Calculated properties

crystal	method	remark	harmonic free energy of adsorption at 10 Pa (200 °C) [eV]	harmonic free energy of adsorption at 10 Pa (300 °C) [eV]	harmonic free energy of adsorption at 10 Pa (400 °C) [eV]
C2H2/Ru(10-15)	RPBE//rev-vdW-DF2	the same calculation in rev-vdW-DF2 missed its lab check on binding energies	-1.28	-1.02	-0.77
adsorbed cyclo-CH2CH2CH2CH2CHCH on the (321) surface of molybdenum	RPBE//rev-vdW-DF2	the same calculation in rev-vdW-DF2 missed its lab check on binding energies	0.61	0.89	1.16
C2H2 adsorbed on the Si-terminated (10-11) surface of hexagonal MoSi2	r2SCAN+rVV10//rev-vdW-DF2	the same calculation in rev-vdW-DF2 missed its lab check on binding energies	-1.67	-1.41	-1.14
Al(CH2CHCH2)Cl2 adsorbed on the Al/Ir-terminated IrAl(110) surface	optB88-vdW//rev-vdW-DF2	the same calculation in rev-vdW-DF2 missed its lab check on binding energies	-1.24	-0.93	-0.62
Mo2N(001) slab (β phase, Mo/N termination) with MoF5 adsorbed	rev-vdW-DF2	this method missed its lab check on binding energies	-3.90	-3.58	-3.26
adsorbed cyclo-CH2CH2CH2CH2CH2CH2CHCH on the (111) surface of rhodium	r2SCAN+rVV10//rev-vdW-DF2	the same calculation in rev-vdW-DF2 missed its lab check on binding energies; the slab's lower magnetic state isn't used	-0.71	-0.43	-0.15
SiH3F/Ir(211)	r2SCAN+rVV10//rev-vdW-DF2	the same calculation in rev-vdW-DF2 missed its lab check on binding energies; some starts fell apart, so it may be short-lived	0.58	0.79	0.99
CH3Cl adsorbed on Si-terminated C54-TiSi2(111)	optB88-vdW//rev-vdW-DF2	the same calculation in rev-vdW-DF2 missed its lab check on binding energies	0.76	0.97	1.18
CO2/δ-Ni2Si(100) (Ni-terminated, axes b < a < c)	optB88-vdW//rev-vdW-DF2	the same calculation in rev-vdW-DF2 missed its lab check on binding energies	0.75	0.99	1.22
SiHCl3 bound to the Si-terminated (210) face of TiSi (unit cell with b < c < a)	rev-vdW-DF2	this method missed its lab check on binding energies; some starts fell apart, so it may be short-lived	-0.20	0.06	0.31
surface-bound CuCl on aluminum-terminated θ-CuAl2(001)	optB88-vdW//rev-vdW-DF2	the same calculation in rev-vdW-DF2 missed its lab check on binding energies; some starts fell apart, so it may be short-lived	-2.14	-1.90	-1.66
CH2CHNH2 adsorbed on the Al/Ni-terminated NiAl(110) surface	rev-vdW-DF2	this method missed its lab check on binding energies	0.50	0.77	1.04
surface-bound Al(N(CH3)2)2F on Al3Ti(110) with aluminum termination	RPBE//rev-vdW-DF2	the same calculation in rev-vdW-DF2 missed its lab check on binding energies	0.16	0.48	0.80